According to PBEsol ΔSCF on r²SCAN geometries, substitutional Sb on the Zr site in monoclinic ZrO₂ (space group P2₁/c, no. 14) (charge +1, atom: O with 3 Zr at 2.10 to 2.18 Å and 1 Sb at 2.62 Å, 2.6 Å from the defect) (remark: such values missed their lab check) has a core-level O 1s binding-energy shift (relative to the same site in the perfect crystal) of -0.27 eV and a core-level O 1s binding-energy shift (relative to the mean over O's sites in the perfect crystal) of -0.05 eV.